r2SCAN+rVV10 run on In3GaN3Sb (space group #6) (remark: doubtful: it includes the strain energy of another functional's geometry) finished: ΔE_f = 0.07 eV/atom